Calculated properties

The 99Ru Mössbauer spectrum of orthorhombic Zr-Ta-Ru compound Zr2TaRu3 [Cmmm] was studied in r2SCAN meta-GGA, where its average isomer shift relative to Ru metal equals -0.05 mm/s.